We ran LAK on r2SCAN geometries on an In atom (bonded to 6 O; 3.49 Å from the defect) at an O vacancy with one H 3.6 Å away (charge -1; as H on metal; the missing O was bonded to 3 In and 1 Ga; the metals nearest to the vacant site are Zn at 1.5 Å, Ga at 1.6 Å, In at 2.5 Å, Zn at 2.8 Å and Zn at 3.5 Å) in amorphous In-Ga-Zn oxide (In:Ga:Zn = 3:1:2) (remark: such values missed their lab check, which had only other elements; a learned potential made the glass; it may ionize in a larger cell; metals trap two of the electrons, and in HSE06 such forms are almost never as stable as charge +1) and found that its ¹¹⁵In C_Q is -372 MHz.